Relaxed structures from a DFT study of interstitial Cl near the interface of Si4O5N2 on Si(001)

They can include metastable forms and reference structures, such as a clean host or a free molecule. Learned potentials proposed many of the starting structures, and made any amorphous part.

A periodic cell (ClH6N22O54Si154, net moment 1 μB), relaxed in r2SCAN:
237
Lattice="11.5491 0 0 0 11.5491 0 -0.5436 -0.5228 28.8671" pbc="T T T"
O 10.908 7.195 0.138
O 0.397 11.346 0.341
O 3.294 11.328 0.37
Si 9.275 3.825 0.544
Si 10.299 11.404 0.499
Si 2.206 3.594 0.647
Si 4.942 11.285 0.6
Si 4.693 7.482 0.672
Si 5.198 3.319 0.772
O 5.646 6.13 0.808
Si 9.468 7.401 0.969
Si 2.371 7.677 1.082
Si 1.839 11.365 1.166
Si 9.553 1.782 1.81
Si 9.551 9.545 1.941
Si 1.827 5.585 2.018
Si 5.493 1.504 2.137
O 5.437 8.097 2.051
Si 1.839 1.867 2.246
Si 5.595 5.212 2.158
Si 9.39 5.49 2.229
Si 5.509 9.695 2.349
Si 1.804 9.453 2.467
Si 7.594 1.716 3.278
Si 11.348 1.877 3.413
Si 11.428 5.566 3.414
Si 7.625 9.644 3.392
Si 7.478 5.546 3.534
Si 3.677 5.574 3.504
Si 11.305 9.479 3.537
Si 3.704 1.755 3.633
Si 3.668 9.632 3.805
Si 7.519 7.612 4.729
Si 7.596 -0.076 4.828
Si 11.346 -0.079 4.799
Si 7.544 3.603 4.813
Si 11.359 7.503 4.814
Si 3.716 3.712 4.932
Si 11.391 3.72 4.866
Si 3.715 7.536 4.879
Si 3.649 -0.045 5.101
Si 5.676 -0.107 6.242
Si 9.476 -0.086 6.22
Si 1.758 3.694 6.244
Si 5.657 3.672 6.242
Si 9.456 3.689 6.212
Si 1.743 7.545 6.184
Si 9.422 7.54 6.156
Si 5.652 7.564 6.194
Si 1.654 -0.088 6.267
Si 1.719 9.488 7.534
Si 9.457 9.49 7.523
Si 1.725 1.799 7.631
Si 5.638 1.774 7.622
Si 9.473 1.795 7.615
Si 1.751 5.641 7.582
Si 5.655 5.636 7.565
Si 9.429 5.637 7.559
Si 5.626 9.491 7.561
Si 3.684 1.759 8.934
Si 3.703 5.643 8.923
Si 11.364 5.644 8.939
Si 3.654 9.505 8.875
Si 7.547 9.5 8.918
Si 11.369 9.498 8.912
Si -0.17 1.787 8.991
Si 7.546 1.774 8.97
Si 7.541 5.641 8.962
Si -0.16 -0.156 10.33
Si 3.663 -0.162 10.292
Si 7.532 -0.151 10.332
Si -0.169 3.71 10.311
Si 3.687 3.687 10.268
Si 7.525 3.698 10.294
Si -0.165 7.6 10.28
Si 3.664 7.607 10.259
Si 7.537 7.595 10.289
Si 1.777 3.669 11.647
Si 5.598 3.697 11.639
Si 9.442 3.658 11.631
Si 9.469 7.62 11.636
Si 5.586 7.673 11.616
Si 1.773 -0.164 11.702
Si 5.568 -0.152 11.668
Si 9.464 -0.146 11.692
Si 1.753 7.572 11.664
Si 9.483 5.628 12.85
Si 5.535 5.708 12.853
Si 5.563 1.767 13.023
Si 1.756 5.598 12.968
Si 1.75 1.765 13.068
Si 9.447 1.771 13.064
Si 1.808 9.472 13.091
Si 5.616 9.535 13.117
Si 9.452 9.507 13.084
Si 7.515 5.786 14.046
Si -0.212 5.447 14.256
Si 3.692 5.684 14.313
Si -0.181 1.718 14.45
Si 7.48 1.731 14.387
Si 3.675 1.82 14.447
Si -0.15 9.431 14.409
Si 3.715 9.472 14.536
Si 7.556 9.64 14.521
Si 7.321 3.866 15.283
Si -0.126 7.374 15.531
Si 7.524 7.563 15.588
Si 3.607 3.819 15.75
Si -0.185 -0.226 15.82
Si 3.734 -0.091 15.829
Si -0.267 3.622 15.843
Si 3.727 7.484 15.873
Si 7.617 -0.003 16.07
Si 9.056 3.864 16.749
Si 5.618 4.458 16.798
Si 9.48 7.095 16.77
Si 5.769 6.812 16.938
Si 1.681 6.889 16.933
Si 1.745 0.18 17.038
H 1.729 1.678 17.047
Si 1.7 4.38 17.074
Si 5.574 -0.031 17.329
N 9.27 5.439 17.393
Si 9.678 -0.033 17.488
O 8.293 2.77 17.787
O 1.371 7.866 18.223
O 5.355 10.119 18.222
O 6.032 3.969 18.345
N 5.64 1.356 18.444
N 9.764 7.636 18.41
O 1.985 3.705 18.55
O 6.255 7.002 18.495
O 9.474 10.234 18.46
O 10.23 1.118 18.55
Si 6.89 2.614 18.618
Si 9.678 6.006 18.934
Si 1.837 -0.054 19.374
O 11.115 5.437 19.426
Si 9.379 8.935 19.421
N 3.553 -0.101 19.628
O 3.41 8.669 19.578
Si 4.423 9.943 19.569
Si 1.8 8.377 19.692
Si 4.527 1.328 19.811
Si 7.11 7.073 19.874
N 1.036 1.486 19.956
Si 1.909 3.04 20.035
N 7.787 8.672 20.003
Si 10.86 1.318 20.054
O 7.385 2.343 20.124
N 8.443 5.916 20.09
N 1.176 9.99 20.06
N 3.47 2.532 20.584
O 1.337 7.096 20.663
O 7.547 -0.281 20.779
Si 0.414 5.701 20.797
O 10.361 9.024 20.762
O 5.413 9.712 20.826
O 10.608 -0.008 20.938
O 10.136 2.5 20.901
H 6.111 6.847 20.917
O 1.286 4.29 20.959
Si 7.022 9.761 21.064
Si 7.035 1.196 21.242
Si -0.108 10.182 21.195
N 5.354 1.166 21.362
Si 8.969 5.651 21.7
N 10.692 5.898 21.969
H 2.881 0.533 22.093
Si 3.863 1.621 22.093
O 8.596 4.158 22.202
Si 9.238 2.68 22.266
O 7.99 1.65 22.463
O 8.06 6.715 22.513
O 7.367 9.31 22.594
O 0.543 10.319 22.683
O 5.643 7.53 23.337
Si 7.24 7.854 23.303
O 10.165 2.465 23.565
O 3.927 2.041 23.668
H 0.841 4.389 23.697
Si 10.92 6.149 23.66
O 10.848 7.723 24.076
N 0.757 5.29 24.152
Si 1.018 10.863 24.168
H 7.062 4.38 24.273
O 3.261 8.18 24.321
O 2.531 -0.108 24.367
O 9.593 5.541 24.386
O 0.06 0.546 24.577
Si 4.717 7.548 24.663
Si 3.612 0.985 24.912
Si 10.482 1.641 24.92
N 7.833 7.745 24.904
N 7.09 4.935 25.117
O 4.601 6.021 25.239
N 0.899 9.493 25.175
O 4.973 0.203 25.315
Si 8.358 6.069 25.287
Si 10.933 8.726 25.363
O 9.805 9.884 25.434
Si 2.184 8.432 25.524
O 9.202 0.883 25.559
Si 1.284 5.394 25.785
O 1.614 6.972 25.854
N 5.385 8.584 25.871
O 10.997 2.715 25.994
O 2.318 4.147 26.027
Si 7.071 8.812 26.042
N 7.282 10.53 26.034
Si 5.698 5.145 26.091
O 3.133 1.79 26.226
Si 8.912 10.988 26.232
Si 5.928 -0.088 26.61
N 5.075 3.661 26.712
O 10.868 7.896 26.744
O 2.936 9.044 26.817
Si 3.37 3.261 26.935
N -0.001 5.197 26.942
N 8.868 6.112 26.907
O 6.478 1.305 27.242
Si 4.488 9.05 27.246
Si -0.401 3.579 27.34
O 6.281 6.052 27.321
Si 10.466 6.458 27.391
O 7.512 8.359 27.543
N 5.031 10.599 27.834
O 9.253 11.019 27.827
Si 6.064 2.763 27.853
Cl 3.184 5.859 27.851
Si 7.622 6.758 27.909
O 0.713 2.821 28.222
O 9.883 3.57 28.319
O 7.418 3.44 28.441
O 4.719 8.11 28.524
N 3.187 2.984 28.705
H 1.178 7.483 28.666

A periodic cell (ClH6N22O54Si154, charge -1), relaxed in r2SCAN:
237
Lattice="11.5491 0 0 0 11.5491 0 -0.5436 -0.5228 28.8671" pbc="T T T"
O 10.951 7.231 0.149
O 0.389 11.36 0.3
O 3.292 11.312 0.374
Si 10.297 11.421 0.506
Si 2.229 3.485 0.622
Si 9.31 3.836 0.55
Si 4.939 11.461 0.601
Si 5.243 3.525 0.769
Si 9.495 7.408 0.981
Si 5.165 8.045 0.979
Si 2.054 7.583 1.072
Si 1.824 11.345 1.151
O 6.106 6.757 1.261
O 3.665 7.684 1.398
Si 9.559 1.784 1.819
Si 9.541 9.549 1.945
Si 1.746 5.455 1.987
Si 5.513 1.68 2.071
Si 5.644 5.408 2.118
Si 1.831 1.819 2.243
Si 9.373 5.487 2.24
Si 5.552 9.839 2.263
Si 1.687 9.441 2.428
Si 7.589 1.677 3.271
Si 11.348 1.856 3.422
Si 11.4 5.519 3.434
Si 3.663 5.587 3.427
Si 7.596 9.564 3.369
Si 3.723 1.736 3.598
Si 7.478 5.473 3.575
Si 11.256 9.483 3.578
Si 3.677 9.519 3.66
Si 7.51 7.549 4.738
Si 11.328 -0.082 4.822
Si 7.554 3.533 4.834
Si 3.687 7.498 4.849
Si 11.343 7.479 4.811
Si 7.581 11.411 4.801
Si 3.721 3.707 4.867
Si 11.378 3.686 4.886
Si 3.656 11.412 4.983
Si 9.451 -0.113 6.219
Si 5.638 3.645 6.221
Si 9.452 3.649 6.235
Si 1.775 3.683 6.219
Si 1.733 7.529 6.175
Si 5.624 7.53 6.18
Si 9.415 7.511 6.164
Si 1.689 11.432 6.221
Si 5.649 11.395 6.199
Si 1.713 9.475 7.519
Si 5.613 9.461 7.545
Si 9.447 9.465 7.524
Si 5.618 1.735 7.587
Si 1.74 1.772 7.594
Si 9.458 1.757 7.628
Si 1.747 5.623 7.57
Si 5.646 5.605 7.554
Si 9.421 5.609 7.566
Si 3.68 1.735 8.922
Si 3.695 5.621 8.916
Si 11.364 5.62 8.933
Si 3.646 9.484 8.866
Si 7.532 9.477 8.911
Si 11.368 9.481 8.903
Si 7.52 1.747 8.958
Si -0.159 1.756 8.968
Si 7.527 5.618 8.959
Si -0.161 -0.176 10.324
Si 3.656 -0.183 10.286
Si 7.517 -0.173 10.327
Si -0.169 3.681 10.296
Si 3.683 3.664 10.26
Si 7.511 3.672 10.286
Si -0.168 7.581 10.273
Si 3.658 7.587 10.253
Si 7.527 7.575 10.286
Si 1.773 3.65 11.641
Si 9.437 3.636 11.616
Si 5.59 3.681 11.638
Si 9.464 7.604 11.628
Si 5.578 7.657 11.613
Si 1.769 -0.181 11.7
Si 5.559 -0.167 11.668
Si 9.457 -0.159 11.682
Si 1.749 7.555 11.659
Si 9.48 5.609 12.838
Si 5.532 5.693 12.852
Si 5.557 1.753 13.023
Si 1.753 5.582 12.964
Si 1.746 1.75 13.067
Si 9.441 1.756 13.059
Si 1.804 9.456 13.09
Si 5.61 9.52 13.118
Si 9.448 9.493 13.077
Si 7.515 5.774 14.04
Si -0.217 5.437 14.251
Si 3.689 5.674 14.312
Si -0.187 1.709 14.447
Si 7.477 1.723 14.385
Si 3.67 1.812 14.447
Si -0.155 9.421 14.405
Si 3.71 9.462 14.537
Si 7.553 9.63 14.517
Si 7.322 3.859 15.284
Si -0.131 7.364 15.529
Si 7.525 7.552 15.585
Si -0.188 -0.235 15.818
Si 3.73 -0.098 15.83
Si -0.271 3.615 15.842
Si 3.604 3.811 15.753
Si 3.725 7.475 15.875
Si 7.615 -0.01 16.069
Si 9.056 3.862 16.751
Si 5.616 4.453 16.797
Si 9.48 7.092 16.776
Si 5.772 6.807 16.94
Si 1.677 6.888 16.934
Si 1.742 0.175 17.039
H 1.724 1.673 17.047
Si 1.695 4.377 17.073
Si 5.572 -0.031 17.328
N 9.269 5.436 17.403
Si 9.678 -0.038 17.486
O 8.292 2.767 17.787
O 1.366 7.872 18.222
O 5.354 10.119 18.222
O 6.032 3.967 18.346
N 5.638 1.355 18.445
N 9.765 7.637 18.417
O 10.233 1.118 18.545
O 6.266 6.999 18.496
O 9.477 10.234 18.467
Si 6.889 2.611 18.617
O 1.979 3.709 18.554
Si 9.679 6.006 18.943
Si 1.836 -0.05 19.377
O 11.116 5.438 19.435
Si 9.385 8.938 19.432
N 3.552 -0.097 19.628
O 3.408 8.674 19.573
Si 4.421 9.947 19.568
Si 1.797 8.383 19.69
Si 4.527 1.331 19.815
Si 7.115 7.075 19.88
N 1.035 1.491 19.959
Si 1.909 3.044 20.039
N 7.791 8.675 20.011
Si 10.858 1.323 20.05
O 7.386 2.343 20.122
N 8.448 5.921 20.103
N 1.177 9.996 20.067
N 3.47 2.535 20.584
O 1.342 7.101 20.661
O 7.546 -0.279 20.785
Si 0.417 5.709 20.803
O 10.367 9.034 20.774
O 5.411 9.713 20.823
O 10.602 -0.001 20.933
O 10.133 2.509 20.891
H 6.111 6.851 20.919
O 1.291 4.298 20.966
Si 7.019 9.764 21.069
Si 7.036 1.2 21.245
Si -0.103 10.198 21.209
N 5.356 1.172 21.362
Si 8.978 5.664 21.715
N 10.702 5.92 21.978
H 2.892 0.537 22.101
Si 3.867 1.631 22.103
O 8.608 4.168 22.21
Si 9.245 2.687 22.265
O 7.994 1.66 22.461
O 8.063 6.728 22.52
O 7.351 9.314 22.599
O 0.554 10.371 22.691
Si 7.234 7.859 23.317
O 5.642 7.513 23.352
O 10.18 2.461 23.552
O 3.931 2.079 23.661
H 0.989 4.564 23.686
Si 10.933 6.206 23.667
O 10.822 7.782 24.066
N 0.803 5.431 24.173
Si 1.034 10.903 24.189
H 7.07 4.415 24.295
O 3.256 8.181 24.332
O 2.535 -0.047 24.394
O 9.614 5.575 24.389
O 0.06 0.567 24.616
Si 4.722 7.575 24.686
Si 3.61 1.066 24.949
Si 10.48 1.669 24.931
N 7.843 7.774 24.912
N 7.104 4.986 25.127
N 0.908 9.508 25.166
O 4.976 0.27 25.333
O 4.617 6.076 25.326
Si 8.382 6.103 25.298
Si 10.935 8.766 25.365
O 9.81 9.92 25.459
O 9.195 0.914 25.562
Si 2.204 8.47 25.552
Si 1.339 5.453 25.819
N 5.392 8.666 25.834
O 2.332 4.175 25.941
O 10.947 2.775 25.99
O 1.736 7.007 26.02
Si 7.076 8.849 26.043
N 7.284 10.566 26.04
Si 5.723 5.167 26.131
O 3.139 1.89 26.234
Si 8.907 11.026 26.248
Si 5.933 -0.041 26.621
N 5.115 3.665 26.687
O 10.9 7.911 26.731
O 2.951 9.19 26.785
N 0.033 5.225 26.949
N 8.902 6.144 26.912
Si 3.369 3.386 26.994
Si 4.498 9.129 27.218
O 6.493 1.327 27.282
Si -0.361 3.604 27.347
O 6.324 6.017 27.394
Si 10.501 6.48 27.397
O 7.506 8.371 27.541
O 9.23 -0.497 27.841
Si 6.098 2.808 27.854
Si 7.657 6.775 27.926
N 5.047 10.644 27.851
O 0.777 2.796 28.145
Cl 3.259 5.491 28.102
O 4.709 8.003 28.325
O 7.504 3.439 28.383
O 9.98 3.618 28.399
H 1.253 7.383 28.53
N 3.218 2.805 28.728

A periodic cell (ClH6N22O54Si154, charge -1), relaxed in r2SCAN:
237
Lattice="11.5491 0 0 0 11.5491 0 -0.5436 -0.5228 28.8671" pbc="T T T"
O 10.907 7.203 0.141
O 0.399 11.349 0.332
O 3.289 11.313 0.343
Si 10.304 11.404 0.506
Si 9.275 3.829 0.555
Si 4.938 11.261 0.618
Si 2.214 3.593 0.654
Si 4.683 7.486 0.679
Si 5.202 3.323 0.802
O 5.632 6.139 0.785
Si 9.469 7.405 0.979
Si 2.363 7.683 1.085
Si 1.846 11.361 1.16
Si 9.551 1.783 1.813
Si 9.554 9.551 1.948
Si 1.831 5.586 2.011
Si 5.479 1.486 2.113
Si 5.59 5.213 2.135
O 5.414 8.089 2.062
Si 1.845 1.86 2.236
Si 9.382 5.494 2.238
Si 5.498 9.698 2.325
Si 1.814 9.466 2.466
Si 7.575 1.719 3.269
Si 11.354 1.877 3.41
Si 11.43 5.572 3.414
Si 7.612 9.648 3.381
Si 3.685 5.594 3.502
Si 7.458 5.563 3.53
Si 11.315 9.476 3.54
Si 3.707 1.758 3.632
Si 3.682 9.642 3.808
Si 7.514 7.62 4.728
Si 7.587 -0.071 4.82
Si 11.344 -0.077 4.797
Si 7.535 3.609 4.8
Si 11.354 7.507 4.818
Si 3.715 3.719 4.917
Si 11.389 3.721 4.86
Si 3.709 7.549 4.876
Si 3.639 -0.033 5.1
Si 5.668 -0.101 6.239
Si 9.47 -0.085 6.213
Si 1.758 3.7 6.239
Si 5.65 3.679 6.236
Si 9.448 3.694 6.203
Si 1.742 7.55 6.186
Si 9.416 7.545 6.157
Si 5.645 7.57 6.195
Si 1.652 -0.083 6.271
Si 1.708 9.493 7.537
Si 9.451 9.495 7.524
Si 1.718 1.806 7.63
Si 5.635 1.78 7.618
Si 9.466 1.798 7.608
Si 1.746 5.646 7.582
Si 5.654 5.64 7.563
Si 9.424 5.64 7.558
Si 5.62 9.497 7.561
Si 3.679 1.765 8.931
Si 3.699 5.646 8.921
Si 11.359 5.646 8.938
Si 3.648 9.511 8.874
Si 7.541 9.507 8.919
Si 11.363 9.503 8.915
Si 7.541 1.78 8.969
Si 11.372 1.794 8.989
Si 7.536 5.644 8.963
Si 3.657 -0.156 10.292
Si -0.168 -0.149 10.331
Si 7.526 -0.145 10.334
Si -0.176 3.715 10.313
Si 3.684 3.691 10.268
Si 7.522 3.701 10.296
Si -0.172 7.604 10.282
Si 3.659 7.611 10.259
Si 7.533 7.6 10.29
Si 1.772 3.673 11.647
Si 5.594 3.7 11.641
Si 9.437 3.662 11.635
Si 9.463 7.624 11.639
Si 5.581 7.676 11.616
Si 1.767 -0.158 11.701
Si 5.562 -0.146 11.669
Si 9.458 -0.14 11.695
Si 1.748 7.576 11.663
Si 9.479 5.633 12.854
Si 5.533 5.712 12.855
Si 5.558 1.771 13.026
Si 1.753 5.602 12.969
Si 1.745 1.77 13.07
Si 9.442 1.776 13.069
Si 1.803 9.476 13.091
Si 5.612 9.539 13.118
Si 9.447 9.511 13.086
Si 7.512 5.79 14.049
Si -0.216 5.452 14.258
Si 3.689 5.688 14.314
Si 7.475 1.736 14.39
Si 3.671 1.825 14.449
Si -0.154 9.436 14.41
Si -0.185 1.723 14.452
Si 3.71 9.475 14.536
Si 7.551 9.644 14.522
Si 7.318 3.871 15.288
Si -0.129 7.378 15.534
Si 7.521 7.567 15.592
Si -0.189 -0.222 15.822
Si 3.73 -0.087 15.831
Si -0.27 3.627 15.846
Si 3.604 3.823 15.753
Si 3.724 7.488 15.875
Si 7.613 0 16.072
Si 9.054 3.869 16.751
Si 5.614 4.462 16.802
Si 9.478 7.1 16.773
Si 5.767 6.816 16.942
Si 1.678 6.893 16.936
Si 1.742 0.182 17.041
H 1.726 1.68 17.055
Si 1.697 4.383 17.076
Si 5.571 -0.027 17.33
N 9.269 5.444 17.398
Si 9.675 -0.029 17.489
O 8.291 2.777 17.792
O 1.37 7.87 18.229
O 5.354 10.123 18.226
N 5.637 1.359 18.448
O 6.029 3.972 18.351
N 9.765 7.641 18.415
O 6.256 7.003 18.5
O 9.473 10.238 18.465
O 10.228 1.122 18.554
Si 6.887 2.618 18.62
O 1.985 3.708 18.553
Si 9.679 6.011 18.938
Si 1.836 -0.051 19.377
O 11.116 5.441 19.431
Si 9.379 8.939 19.426
N 3.552 -0.097 19.632
O 3.409 8.674 19.582
Si 4.422 9.947 19.572
Si 1.798 8.38 19.696
Si 4.526 1.331 19.815
Si 7.112 7.074 19.878
N 1.035 1.489 19.961
Si 1.909 3.043 20.038
N 7.787 8.674 20.007
Si 10.859 1.322 20.057
O 7.384 2.344 20.126
N 8.445 5.918 20.095
N 1.176 9.994 20.065
N 3.469 2.534 20.589
O 1.338 7.099 20.668
O 7.547 -0.28 20.784
Si 0.414 5.704 20.804
O 10.361 9.029 20.767
O 5.413 9.715 20.828
O 10.605 -0.005 20.938
O 10.136 2.503 20.906
H 6.111 6.848 20.919
O 1.287 4.293 20.962
Si 7.021 9.762 21.07
Si 7.035 1.198 21.245
Si -0.108 10.187 21.202
N 5.355 1.168 21.364
Si 8.971 5.654 21.706
N 10.693 5.9 21.975
H 2.883 0.532 22.094
Si 3.864 1.621 22.1
O 8.596 4.16 22.204
Si 9.239 2.683 22.273
O 7.99 1.653 22.465
O 8.059 6.722 22.51
O 7.365 9.312 22.598
O 0.541 10.335 22.688
O 5.644 7.527 23.337
Si 7.24 7.855 23.31
O 10.167 2.463 23.569
O 3.931 2.04 23.671
H 0.814 4.373 23.721
Si 10.921 6.15 23.671
O 10.849 7.726 24.077
N 0.753 5.284 24.16
Si 1.019 10.872 24.178
H 7.065 4.375 24.279
O 3.264 8.176 24.316
O 2.533 -0.102 24.367
O 9.587 5.544 24.383
O 0.065 0.556 24.59
Si 4.719 7.544 24.668
Si 3.616 0.988 24.924
Si 10.479 1.645 24.933
N 7.835 7.746 24.907
N 7.089 4.935 25.119
O 4.604 6.016 25.237
N 0.901 9.495 25.172
O 4.976 0.202 25.319
Si 8.357 6.069 25.296
Si 10.935 8.729 25.366
O 9.807 9.888 25.434
Si 2.187 8.432 25.519
O 9.2 0.881 25.559
Si 1.291 5.392 25.796
O 1.604 6.976 25.835
N 5.386 8.583 25.868
O 10.979 2.728 26.002
O 2.314 4.131 26.017
Si 7.07 8.813 26.048
N 7.281 10.53 26.037
Si 5.696 5.139 26.099
O 3.135 1.792 26.231
Si 8.909 10.987 26.24
Si 5.923 -0.091 26.625
N 5.076 3.659 26.721
O 10.867 7.898 26.745
O 2.939 9.043 26.807
N 0.001 5.201 26.947
N 8.871 6.114 26.912
Si 3.368 3.264 26.955
Si 4.49 9.046 27.249
O 6.47 1.303 27.253
O 6.286 6.053 27.317
Si -0.398 3.585 27.355
Si 10.469 6.461 27.398
O 7.514 8.359 27.545
Cl 3.152 5.848 27.837
N 5.035 10.587 27.839
O 9.252 11.018 27.83
Si 6.061 2.762 27.876
Si 7.622 6.758 27.919
O 0.721 2.822 28.22
O 9.893 3.586 28.339
O 7.43 3.437 28.432
O 4.719 8.082 28.504
N 3.191 2.975 28.709
H 1.175 7.49 28.666

A periodic cell (ClH6N22O54Si154, charge +1), relaxed in r2SCAN:
237
Lattice="11.5491 0 0 0 11.5491 0 -0.5436 -0.5228 28.8671" pbc="T T T"
O 10.94 7.194 0.121
Si 2.249 3.064 0.285
O 0.419 11.373 0.33
O 3.3 11.345 0.361
Si 10.316 11.422 0.493
Si 9.36 3.803 0.553
O 4.929 6.037 0.614
Si 4.953 11.244 0.625
Cl 1.722 5.135 0.673
Si 4.536 7.604 0.697
Si 5.235 3.258 0.777
Si 9.512 7.429 0.968
Si 2.291 7.953 1.222
Si 1.851 11.435 1.166
Si 9.551 1.783 1.817
O 5.596 8.071 1.843
Si 9.581 9.573 1.938
Si 5.384 5.235 2.01
Si 5.527 1.464 2.125
Si 9.366 5.522 2.209
Si 1.838 1.906 2.254
Si 5.568 9.669 2.295
Si 1.749 6.128 2.586
Si 1.824 9.687 2.595
Si 7.596 1.74 3.286
Si 11.329 1.94 3.41
Si 7.355 5.62 3.385
Si 7.648 9.669 3.39
Si 3.739 1.787 3.613
Si 11.253 5.685 3.616
Si 11.292 9.542 3.582
Si 3.734 5.626 3.665
Si 3.77 9.641 3.818
Si 7.49 3.683 4.737
Si 7.493 7.63 4.705
Si 7.597 -0.046 4.831
Si 11.348 -0.008 4.823
Si 11.368 3.748 4.915
Si 11.296 7.625 4.945
Si 3.704 3.7 4.979
Si 3.732 7.601 4.979
Si 3.673 -0.011 5.09
Si 9.467 -0.039 6.233
Si 9.392 3.741 6.196
Si 1.731 7.589 6.242
Si 5.68 7.615 6.247
Si 9.347 7.604 6.219
Si 1.676 -0.061 6.266
Si 5.686 -0.059 6.256
Si 1.741 3.716 6.279
Si 5.662 3.704 6.252
Si 1.722 1.815 7.648
Si 5.646 1.812 7.639
Si 9.436 1.846 7.615
Si 1.744 5.667 7.61
Si 5.656 5.664 7.582
Si 9.408 5.67 7.575
Si 1.71 9.537 7.567
Si 5.63 9.547 7.591
Si 9.42 9.552 7.562
Si 3.684 1.788 8.945
Si 3.701 5.667 8.937
Si 11.35 5.664 8.949
Si 3.652 9.538 8.894
Si 11.351 9.528 8.927
Si 7.537 1.804 9
Si 11.358 1.815 8.986
Si 7.53 5.664 8.985
Si 7.53 9.555 8.964
Si -0.181 -0.126 10.337
Si 3.66 -0.132 10.307
Si -0.177 3.73 10.318
Si 3.685 3.711 10.281
Si 7.518 3.725 10.319
Si -0.175 7.622 10.286
Si 3.66 7.631 10.266
Si 7.528 7.623 10.3
Si 7.518 -0.111 10.373
Si 9.438 3.675 11.643
Si 9.462 7.634 11.64
Si 5.579 7.69 11.624
Si 1.761 -0.144 11.702
Si 5.555 -0.129 11.694
Si 9.457 -0.125 11.712
Si 1.771 3.685 11.652
Si 5.59 3.716 11.657
Si 1.747 7.584 11.662
Si 9.479 5.645 12.857
Si 5.53 5.728 12.864
Si 5.554 1.787 13.039
Si 1.754 5.614 12.973
Si 1.744 1.778 13.072
Si 9.443 1.789 13.075
Si 1.803 9.48 13.083
Si 5.609 9.545 13.126
Si 9.447 9.513 13.086
Si 7.511 5.8 14.053
Si -0.215 5.454 14.255
Si 3.688 5.695 14.322
Si 7.476 1.741 14.389
Si -0.152 9.427 14.397
Si -0.184 1.722 14.451
Si 3.667 1.828 14.453
Si 3.706 9.468 14.534
Si 7.553 9.634 14.519
Si 7.321 3.876 15.284
Si -0.13 7.377 15.531
Si 7.521 7.565 15.607
Si -0.19 -0.237 15.8
Si 3.725 -0.096 15.817
Si -0.265 3.625 15.836
Si 3.605 3.824 15.752
Si 3.726 7.489 15.889
Si 7.619 -0.012 16.048
Si 9.064 3.862 16.737
Si 5.618 4.453 16.802
Si 9.482 7.088 16.777
Si 1.674 6.889 16.933
Si 1.735 0.17 17.021
H 1.719 1.669 17.042
Si 5.77 6.804 16.958
Si 1.695 4.385 17.063
Si 5.579 -0.057 17.293
N 9.281 5.43 17.403
Si 9.671 -0.062 17.459
O 8.306 2.753 17.759
O 1.347 7.849 18.232
O 5.374 10.098 18.201
O 6.045 3.949 18.343
N 5.646 1.341 18.39
N 9.773 7.623 18.418
O 9.448 10.219 18.45
O 10.249 1.094 18.499
O 1.976 3.708 18.539
O 6.266 6.956 18.519
Si 6.902 2.588 18.582
Si 9.702 5.994 18.94
Si 1.839 -0.07 19.352
O 11.138 5.426 19.437
Si 9.374 8.924 19.418
O 3.411 8.652 19.547
Si 4.428 9.921 19.537
N 3.558 -0.122 19.581
Si 4.537 1.304 19.745
Si 1.803 8.366 19.688
N 1.044 1.477 19.933
Si 7.134 7.03 19.889
Si 10.867 1.31 20
Si 1.923 3.025 20.012
N 7.792 8.632 20.015
O 7.403 2.284 20.08
N 8.486 5.893 20.119
N 1.185 9.981 20.063
N 3.487 2.505 20.537
O 1.359 7.085 20.675
O 7.562 -0.341 20.798
O 10.116 2.501 20.808
Si 0.45 5.682 20.794
O 10.357 9.022 20.758
O 5.403 9.679 20.806
O 10.607 -0.005 20.901
H 6.15 6.796 20.947
O 1.335 4.282 20.962
Si 7.007 9.711 21.066
Si 7.039 1.148 21.2
Si -0.116 10.185 21.175
N 5.361 1.112 21.292
Si 9.022 5.611 21.721
H 2.871 0.502 22.041
Si 3.878 1.567 22.018
N 10.757 5.842 22.009
Si 9.247 2.627 22.194
O 8.647 4.123 22.233
O 7.975 1.633 22.422
O 8.106 6.649 22.57
O 7.309 9.234 22.603
O 0.504 10.333 22.678
Si 7.232 7.779 23.313
O 10.222 2.291 23.425
O 5.642 7.391 23.373
O 4 1.966 23.592
H 1.475 4.974 23.622
Si 10.977 6.137 23.691
O 10.775 7.726 24.016
Si 1.017 10.822 24.159
O 2.544 -0.164 24.318
H 7.067 4.363 24.299
N 0.889 5.457 24.29
O 3.219 8.022 24.36
O 9.688 5.501 24.464
O 0.093 0.495 24.676
Si 4.711 7.471 24.692
Si 3.616 0.948 24.834
Si 10.46 1.576 24.841
N 7.838 7.707 24.921
N 7.126 4.92 25.141
N 0.882 9.412 25.125
Si 8.403 6.045 25.291
Si 10.906 8.686 25.319
O 4.939 0.204 25.401
O 4.617 5.985 25.377
O 9.178 0.832 25.498
O 9.793 9.841 25.463
Si 2.194 8.434 25.571
O 10.819 2.784 25.836
N 5.377 8.579 25.832
Si 1.378 5.492 25.944
O 3.046 1.9 26.005
Si 7.062 8.781 26.038
N 7.279 10.498 26.05
Si 5.763 5.112 26.149
Si 8.907 10.967 26.229
O 1.848 7.009 26.287
O 2.515 4.408 26.369
Si 5.942 -0.123 26.649
N 5.152 3.617 26.744
O 10.9 7.793 26.666
O 2.95 9.351 26.661
Si 3.472 3.2 26.879
N 0.009 5.134 26.939
N 8.867 6.073 26.931
Si -0.395 3.476 27.227
Si 4.447 9.079 27.17
O 6.501 1.254 27.305
O 6.295 5.961 27.446
Si 10.469 6.399 27.38
O 7.459 8.319 27.553
O 0.762 2.476 27.844
O 9.264 11.035 27.822
Si 6.149 2.734 27.897
Si 7.64 6.735 27.938
N 5.088 10.518 27.884
O 4.358 7.871 28.226
O 7.532 3.412 28.404
O 10.046 3.459 28.387
N 3.276 2.724 28.567
H 1.066 7.432 28.784
